Simulation summary

According to DFT-PBEsol, ZrHfCo4Si4 (space group C2/m) (-2.4% biaxial strain in the (001) plane) has an electronic density of states near the Fermi level (within about 0.2 eV) of 0.528 states/eV per atom, an energy difference ΔE with respect to the unstrained lattice of 19.18 meV atom⁻¹ and an average of the two in-plane principal stresses (tension taken as positive) of -9.799 GPa.
According to GLLB-SC, TaScO4 (space group P-4m2) has a calculated direct band gap of 5.162 eV.
At the HSE06@PBE level, wurtzite CdS (space group P63mc) (at 1 GPa) shows a calculated direct band gap of 2.043 eV. When CdS (wurtzite, P63mc) at ambient pressure is measured, the band gap is 2.45 eV (direct).
At the GFN1-xTB (tight binding) level, MoWS4 (space group P-6m2) (at 4 GPa) shows an atomic volume of 16 A^3/atom.